Computed values

crystal	symmetry	method	result
CoY2Ge4	Amm2, #38	r2SCAN meta-GGA	calculated band gap 0.0 eV
4H-strontium manganese trioxide	P6_3/mmc, #194	r2SCAN meta-GGA	density 5.46 g/cm³; energy above competing phases -37 meV/atom; cohesive energy 5.34 eV/atom